Simulation summary

1. Sc₂CuGa₂ in P4/mbm, tetragonal, (100)-oriented surface, 9.7 Å thin film: hybrid DFT (HSE06) computed band gap 0.0 eV
2. Pt6PdSn in P4/mmm, neutral Sn-on-Pt antisite (next to 4 Pd and 8 Pt), 32-atom cell: LDA (VWN) density of states within about 0.4 eV of the Fermi level 0.916 states/eV per atom
3. Hf₂ZrTi₂S₁₀ in P3m1, trigonal, Br incorporated on the S sublattice (Br_S) (site 8 of 10), 1/30 substitution: rVV10 (remark: doubtful) net spin moment of the cell 0.405 μB, largest spin moment on one atom 0.057 μB
4. Ta₂W₂S₇Se in Cm, monoclinic, isolated sheet, 2-layer: r2SCAN+D3(BJ) (remark: doubtful) ionization potential 5.9 eV
5. BaMoO₃ in P6₃/mmc, hexagonal: BEEF-vdW density of states within about 0.4 eV of the Fermi level 0.382 states/eV per atom
6. CrIn2Se2S2 in Imma: DFT (PBEsol) volume 23 Å³/atom
7. Mo₄S₅Se₂Te in Pm, monoclinic, isolated sheet, 2-layer: DFT-LDA hole mass (harmonic mean over directions) 1.676 m_e
8. Li₂BrI in I4̄2d, tetragonal: SevenNet-l3i5 (machine-learned potential) bulk modulus 15 GPa
9. ScZr4Cu in P4/mmm, (101) surface, 12.3 Å film: DFT-LDA density of states within about 0.2 eV of the Fermi level 1.244 states/eV per atom
10. TaSe2 in Cmce, sheet, 3 layers: DFT-LDA density of states within about 0.2 eV of the Fermi level 0.845 states/eV per atom
11. Ga₄Al₃N₇ in Cm, monoclinic, Mn incorporated on the Al sublattice (Mn_Al) (site 2 of 3), 16.7% Mn doping: hybrid DFT (HSE06) lattice constant a 13.56 Å, lattice constant b 3.172 Å, lattice constant c 7.702 Å, mean distance from the doped site to its 4 nearest neighbours 1.966 Å, change in volume per atom 0.953 %
12. Lu₄Zr₃O₁₂ in P1̄, triclinic, neutral Zr monovacancy (V_Zr) (site 1 of 2), pure-element reservoirs, 38-atom supercell: DFT (r2SCAN) (remark: doubtful: two programs disagree under PBEsol) formation energy 16.8 eV
13. AcZnPO in P4/nmm, tetragonal, (100)-oriented surface, 18.3 Å thin film: DFT (PBEsol) computed band gap 0.7 eV
14. D022 TaPd3 in I4/mmm, Au substituting for Pd (site 2 of 2), 1 in 27: DFT (PBEsol) substitution energy 0.5 eV
15. YRh₂Zn₃ in P6/mmm, hexagonal: N12 density of states within about 0.4 eV of the Fermi level 0.648 states/eV per atom
16. Ag₅Se in P6̄2m, hexagonal, neutral Ag monovacancy (V_Ag) (next to 10 Ag and 2 Se), silver-rich, 36 atoms/cell: hybrid DFT (HSE06) (remark: doubtful: it includes the strain energy of another functional's geometry) formation energy 0.4 eV
17. Ta6Nb in C2/m, (100) surface, 15.4 Å film: hybrid DFT (HSE06) (remark: doubtful: it includes the strain energy of another functional's geometry) surface energy 2.7 J/m2
18. WPt₃ in Pmmn, orthorhombic, (100)-oriented surface, 9.1 Å thin film: DFT (PBEsol) surface energy 2.2 J/m2
19. V₄WRu in Cmmm, orthorhombic, (100)-oriented surface, 4.2 Å thin film: optB88-vdW (remark: doubtful: it includes the strain energy of another functional's geometry) surface energy 2.9 J/m2
20. Zr₄BN₂ in Cmcm, orthorhombic, F incorporated on the N sublattice (F_N), 1/12 substitution: optB88-vdW density of states within about 0.4 eV of the Fermi level 0.438 states/eV per atom
21. NaBeSb in P6₃/mmc, hexagonal, Ge incorporated on the Sb sublattice (Ge_Sb), 1/8 substitution: DFT (r2SCAN) (remark: doubtful) substitution energy 1.4 eV
22. IrCo₂Ni in P6̄m2, hexagonal, (112̄0)-oriented surface, 5.2 Å thin film: DFT (PBEsol) density of states within about 0.2 eV of the Fermi level 1.551 states/eV per atom, spin polarisation near the Fermi level -41.93 %, largest spin moment on one atom 1.944 μB
23. CoSn, thin (101̄0)-oriented layer, thickness of about 10 Å, with substitution of the outermost Sn by Pb: DFT (PBEsol) work function 4.1 eV
24. Cd₆S₅Se in Cm, monoclinic, neutral S monovacancy (V_S) (site 4 of 5), periodic cell with 24 atoms: DFT (r2SCAN) mean outward shift of the defect site's first shell of neighbours -0.187 Å, largest shift of a host atom 0.902 Å